Computed values

Crystal, Case, Theory, Remark, Formation energy (charge +1) [eV]
one F atom replacing one O atom in a-InGaZnO₄, "at an O site originally bonded to Zn at 1.92 Å, Zn at 1.95 Å, In at 2.09 Å, Zn at 2.22 Å, Fermi level at the conduction band minimum, against ½F2 and ½O2", DD-PBE0, a learned potential made the glass; not checked against measurements; one site in one model, -0.72